Calculated properties

Bi2P2Te4I3Br (Cm); LDA (remark: doubtful: it includes the strain energy of another functional's geometry); enthalpy of mixing ΔH_mix from the Pm end members BiPTe2I2 and BiPTe2Br2 3.983 meV atom⁻¹
Bi2P2Te4IBr3 (Cm); B3PW91 (remark: doubtful: it includes the strain energy of another functional's geometry); enthalpy of mixing ΔH_mix from the Pm end members BiPTe2I2 and BiPTe2Br2 3.012 meV atom⁻¹